First-principles data

DFT (r2SCAN) predicts that monoclinic Pd2PbBi (space group No. 8) has a ρλ figure of merit along the worst transport axis of 27.0 ×10⁻¹⁶ Ω m². hybrid DFT (HSE06) predicts that tetragonal Ba2LuCu3O6 (space group No. 123) has a theoretical minimum direct band gap of 3.10 eV. DFT (r2SCAN) predicts that V3CrB4 (space group Pmm2) has an ε2^inter(0.5 eV) of 52, an ε2^inter(0.75 eV) of 39, an ε2^inter(1 eV) of 38, an ε2^inter(1.25 eV) of 36, an ε2^inter(1.5 eV) of 31 and an ε2^inter(2 eV) of 21. DFT (r2SCAN) predicts that orthorhombic Am3Si4 (space group No. 71) has a real permittivity ε′ at 633 nm of 5.5 and an imaginary part of the relative permittivity at 633 nm of 15. r²SCAN+rVV10 predicts that orthorhombic RbBeScSe3 (space group No. 63) has an absolute value of eQV_zz/h at the beryllium nucleus of 0.340 MHz, a highest Be NQR frequency of 0.179 MHz, an electric field gradient Vzz at Sc of 1.77 ×10²¹ V/m², a scandium electric field gradient (EFG) asymmetry parameter of 0.24, an absolute value of eQV_zz/h at the scandium nucleus of 9.43 MHz and a highest Sc NQR frequency of 2.01 MHz. DFT (r2SCAN) gives tetragonal Y5Fe2Au (space group No. 140) a cell volume per atom of 25 A^3/atom. r²SCAN+rVV10 predicts that K2LiInAs2 (space group Cmce) has a barycentre of the filled part of the As 4s band referenced to the valence band edge Ev of -9.80 eV, an occupation n_4p per As atom of 4.3 and a barycentre of the filled part of the As 4p band referenced to the valence band edge Ev of -1.57 eV. r²SCAN+rVV10 gives tetragonal Sr5Bi2O2 (space group No. 123) a bulk modulus B0 of 48 GPa. DFT (r2SCAN) gives monoclinic Ca2PdP (space group No. 11) a C_abs/V of a small sphere in water (400–700 nm) of 17 μm²/μm³ and a C_abs/V of a small sphere in water (700–1350 nm) of 4.6 μm²/μm³. DFT (r2SCAN) predicts that Zn2Ga3 (space group C2/m) has a reflectivity for light of wavelength 450 nm of 89 %, a reflectivity for light of wavelength 550 nm of 87 %, a reflectivity for light of wavelength 633 nm of 86 % and a reflectivity for light of wavelength 650 nm of 86 %. DFT (r2SCAN) gives Ca2YHfAs4 (space group P2/m) a formation energy from the elements of -1.4 eV atom⁻¹. DFT (r2SCAN) gives AgHgF4 (space group I4/mcm) an energy offset ΔE to the next same-spin valence band of 0.00 eV.